DFT results

1. SrRu2As2 (space group I4/mmm, tetragonal): r2SCAN, with independent particles 365 nm k value of the film 1.61, optical constant n of the film at a wavelength of 365 nm 1.98
2. LuCoH3 (space group Cmcm, orthorhombic): r2SCAN with the gap of HSE06, with independent particles 365 nm k value of the film 2.05, optical constant n of the film at a wavelength of 365 nm 2.45
3. Y3ZrO6 (space group R-3): r2SCAN with the gap of HSE06, with independent particles 365 nm k value of the film 0.07, optical constant n of the film at a wavelength of 365 nm 1.98
4. InGa2AlBi2Sb2 (space group Fmm2, orthorhombic): r2SCAN, with independent particles 365 nm k value of the film 2.71, optical constant n of the film at a wavelength of 365 nm 3.92
5. TiMo3N4 (space group P6_3mc, hexagonal): r2SCAN, with independent particles 365 nm k value of the film 2.87, optical constant n of the film at a wavelength of 365 nm 2.75
6. IrTe3 (space group P2_1/c, monoclinic): r2SCAN+rVV10 with the gap of HSE06, with independent particles 365 nm k value of the film 2.55, optical constant n of the film at a wavelength of 365 nm 3.29
7. NiPd3O6 (space group R3, rhombohedral): r2SCAN+U with the gap of HSE06, with independent particles 365 nm k value of the film 1.96, optical constant n of the film at a wavelength of 365 nm 3.55
8. 2H-MoS2 (space group P6_3/mmc, hexagonal): r2SCAN+rVV10 with the gap of HSE06, with independent particles 365 nm k value of the film 2.40, optical constant n of the film at a wavelength of 365 nm 3.77
9. SrCaMg4BiSb3 (space group P21/m): r2SCAN with the gap of HSE06, with independent particles 365 nm k value of the film 2.39, optical constant n of the film at a wavelength of 365 nm 3.80
10. TaMo2Si6 (space group I4/mmm, tetragonal): r2SCAN, with independent particles 365 nm k value of the film 2.33, optical constant n of the film at a wavelength of 365 nm 4.23
11. NaPb2LaSnSe5 (space group Cm, monoclinic): r2SCAN with the gap of HSE06, with independent particles 365 nm k value of the film 2.31, optical constant n of the film at a wavelength of 365 nm 3.82
12. MoTeSe (space group R3m): r2SCAN with the gap of HSE06, with independent particles 365 nm k value of the film 2.34, optical constant n of the film at a wavelength of 365 nm 3.83
13. ScIrTe3 (space group Pca2_1, orthorhombic): r2SCAN, with independent particles 365 nm k value of the film 2.27, optical constant n of the film at a wavelength of 365 nm 2.78
14. HfRh3B (space group Pm-3m, cubic): r2SCAN, with independent particles 365 nm k value of the film 3.29, optical constant n of the film at a wavelength of 365 nm 3.37